First-principles data

| compound | space group | system | method | remark | result |
|---|---|---|---|---|---|
| monoclinic HfO2 | P21/c | Ta on Hf's site, charge +1, atom: O with 1 Ta at 1.94 Å and 2 Hf at 2.12 to 2.20 Å, 1.9 Å from the defect | r2SCAN ΔSCF | such values missed their lab check | O 1s binding energy shift with respect to the corresponding site in the pristine bulk 0.66 eV; O 1s BE shift referenced to the mean over O sites in the pristine host 0.41 eV; initial-state component of the oxygen 1s XPS chemical shift, referenced to the same crystallographic site in the defect-free host 0.80 eV; final-state contribution to the O 1s core-level shift relative to the same site in the perfect crystal -0.14 eV |
| amorphous SiO2 with 4.1 OH per nm² | - | O atom (in a molecule with no bond to the surface; bonded to C; accepting 2 H bonds from O) of intact adsorbed acetic acid, coverage 0.69 per nm² | HSE06 ΔSCF on r2SCAN+rVV10 geometries | not checked against measurements; one small patch, and a learned potential made the glass; the surface is metastable, as it has a lower form | O 1s binding energy shift relative to O bonded to C in gas-phase AcOH 0.14 eV |
| amorphous In-Ga-Zn-O (In:Ga:Zn = 2:1:3) | - | O atom (neighbours Ga at 1.85 Å (which has 4 O), Ga at 1.86 Å (5 O), Zn at 1.91 Å (4 O)), defect-free, quenched sample 1 | r2SCAN ΔSCF | not checked against measurements; a learned potential made the glass | O 1s core-level binding energy shift relative to the O average in the defect-free film 0.53 eV |
| TiN(111)/orthorhombic Hf0.5Zr0.5O2/TiN(111) stack with 5.6 additional O atoms per nm² | - | O atom (bonded to 2 Hf at 2.11 to 2.27 Å and 2 Zr at 2.19 to 2.23 Å; 2.6 Å from the defect's centre; 4.1 Å into the orthorhombic Hf0.5Zr0.5O2 from the electrode's outer plane that the polarization points away from) at interstitial H (2.2 Å into the orthorhombic Hf0.5Zr0.5O2 from the electrode's outer plane that the polarization points away from) in a stack | PBEsol ΔSCF on r2SCAN geometries | atoms' shifts narrowly missed their lab check; one small model of the interface; the oxide has a head-to-head domain wall; the shift's zero is unsure by a few tenths of an eV | core-level O 1s binding-energy shift (relative to the mean line 3 to 5.5 Å from the metal in the orthorhombic Hf0.5Zr0.5O2 without the defect) -0.23 eV; initial-state part of the O 1s shift (relative to the mean line 3 to 5.5 Å from the metal in the orthorhombic Hf0.5Zr0.5O2 without the defect) -0.25 eV; final-state (screening) part of the O 1s shift (relative to the mean line 3 to 5.5 Å from the metal in the orthorhombic Hf0.5Zr0.5O2 without the defect) 0.02 eV |
| bare Mo(110) slab | - | O atom (in ClMoO; bonded to Mo, and to 3 Mo of the surface) of reacted MoOCl4 (split into ClMoO (on Mo) and 3 × Cl (on Mo)), coverage 0.89 per nm² | RPBE ΔSCF on r2SCAN+rVV10 geometries | not checked against measurements; other products may be lower | ΔEB(O 1s) relative to Mo-bonded O in MoOCl4 gas with the surface's pre-adsorption work function added -3.61 eV |
| a-In-Ga-O (cation ratio In:Ga = 1:5) | - | O atom (neighbours Ga at 1.86 Å (which has 5 O), Ga at 1.93 Å (4 O), In at 2.07 Å (6 O); 3.8 Å from the defect) at an O vacancy holding two H (charge 0; as two H on metals; the missing O was bonded to 3 Ga; nearest metals Ga at 2.0 Å, Ga at 2.0 Å, Ga at 2.5 Å, Ga at 3.2 Å and Ga at 3.6 Å) | LAK ΔSCF on r2SCAN geometries | not checked against measurements; a learned potential made the glass | O 1s core-level binding energy shift relative to the O average in the defect-free film -0.44 eV |
| corundum (aluminium oxide) | - | complex formed by a carbon substitutional on oxygen and a hydrogen interstitial defect, charge -1, atom: O with 4 Al at 1.80 to 2.08 Å, 2.6 Å from the defect | PBEsol ΔSCF on r2SCAN geometries | such values missed their lab check | O 1s BE shift vs. pristine crystal -0.85 eV |
| amorphous InGaZnO4 with 6.9 OH per nm² | - | O atom (in H3OSi; bonded to H and Si; accepting an H bond from O, donating an H bond to O) of the adsorbed product of the step O-SiH3* + H2O → O-SiH2(OH)* + H2 (earlier: SiH3(NiPr2) binds at O-H and loses NiPr2 as HNiPr2), coverage 0.86 per nm² | HSE06 ΔSCF on r2SCAN+rVV10 geometries | not checked against measurements; one small patch, and a learned potential made the glass; the surface is metastable, as it has a lower form; the product may have lower forms | O 1s binding energy shift relative to O bonded to 2 H in gas-phase H2O -3.36 eV |
| amorphous In-Ga-Zn oxide (In:Ga:Zn = 2:2:1) | - | O atom (neighbours Zn at 1.91 Å (which has 4 O), In at 2.14 Å (6 O), In at 2.18 Å (5 O), In at 2.25 Å (6 O)), defect-free, quenched sample 1 | HSE06 ΔSCF on r2SCAN geometries | not checked against measurements; a learned potential made the glass | O 1s core-level binding energy shift relative to the O average in the defect-free film -0.51 eV |
| clean C54 TiSi2(001) surface | - | O atom (in ClMoO2; bonded to Mo, and to Si and Ti of the surface) of reacted MoO2Cl2 (split into ClMoO2 (on Si and Ti) and Cl (on Ti)), coverage 0.64 per nm² | PBEsol ΔSCF on r2SCAN+rVV10 geometries | not checked against measurements; the thin slab distorts; the surface is metastable, as it has a lower form; other products may be lower | ΔEB(O 1s) relative to Mo-bonded O in MoO2Cl2 gas with the surface's pre-adsorption work function added -3.91 eV |
| amorphous In-Ga-Zn-O (In:Ga:Zn = 2:1:1) | - | O atom (neighbours Ga at 1.83 Å (which has 4 O), Zn at 2.04 Å (4 O), In at 2.13 Å (5 O), Zn at 2.32 Å (4 O); 2.01 Å from the defect) at an O vacancy (charge +2; the missing O was bonded to 1 In, 1 Ga and 2 Zn; nearest metals Zn at 1.9 Å, In at 2.4 Å, Zn at 2.8 Å, Ga at 2.8 Å and Ga at 3.6 Å) | HSE06 ΔSCF on r2SCAN geometries | not checked against measurements; a learned potential made the glass; includes a lasting rearrangement of the glass; without the cell's charged background, about 0.2 eV higher per unit of positive charge | O 1s core-level binding energy shift relative to the O average in the defect-free film 0.85 eV |
| nitrided SiO2 layer on (001)-oriented Si | - | O atom (bonded to 2 Si at 1.60 to 1.61 Å with an angle of 133°; 5.4 Å into the amorphous SiO2 from the interface) in a stack | PBEsol ΔSCF on HSE06 geometries | atoms' shifts narrowly missed their lab check; one small model of the interface | O 1s chemical shift from the average binding energy in the bulk-like region of the amorphous SiO2 0.01 eV; initial-state O 1s core-level shift with respect to the average line position inside the a-SiO2 -0.01 eV; O 1s binding-energy shift due to final-state effects (reference: average line inside the amorphous SiO2 film) 0.02 eV |
| HfO2/SiO2/Si(110) | - | O atom (bonded to 2 Si at 1.62 to 1.65 Å with an angle of 138°; 3.3 Å from the defect's centre; 0.7 Å into the amorphous SiO2 from the Si/SiO2 interface at the channel's upper face) at a Si dangling bond (backed by three Si, a centre of the Pb family) (charge +1; 1.1 Å into the Si from the Si/SiO2 interface at the channel's upper face) in a stack | r2SCAN ΔSCF on HSE06 geometries | atoms' shifts narrowly missed their lab check; one small model of the interface | O 1s XPS chemical shift from the mean line inside the amorphous SiO2 on the top face of the channel in the defect-free stack -0.12 eV |
| amorphous In-Zn oxide (In:Zn = 2:1) | - | O atom (neighbours In at 2.11 Å (which has 4 O), In at 2.16 Å (6 O), In at 2.17 Å (5 O), In at 2.33 Å (6 O); 2.71 Å from the defect) at interstitial H (charge -1; as H on metal; nearest metals In at 1.8 Å, In at 2.1 Å, In at 2.7 Å, Zn at 3.1 Å and Zn at 3.4 Å) | LAK ΔSCF on r2SCAN geometries | not checked against measurements; a learned potential made the glass; usually not the lowest form at this charge; without the cell's charged background, about 0.2 eV higher per unit of positive charge | O 1s core-level binding energy shift relative to the O average in the defect-free film 0.11 eV |
| orthorhombic Hf0.5Zr0.5O2(100)/amorphous SiO2 stack | - | O atom (bonded to 3 Si at 1.80 to 1.86 Å; 4.7 Å from the defect's centre; 4.7 Å into the amorphous SiO2 from the interface) at an O vacancy (charge +2; 4.6 Å into the amorphous SiO2 from the interface) in a stack | r2SCAN ΔSCF on HSE06 geometries | atoms' shifts narrowly missed their lab check; one small model of the interface; the alloy is an ordered stand-in; atoms move off their sites; not converged with the cell's size | ΔBE (O 1s, same atom, with defect minus without) 2.66 eV |
| HfSiO4 | I41/amd | vacancy of O, charge 0, atom: O with 1 Si at 1.65 Å and 2 Hf at 2.12 to 2.22 Å, 2.4 Å from the defect | PBEsol ΔSCF on r2SCAN geometries | such values missed their lab check | O 1s BE shift vs. pristine crystal 0.19 eV |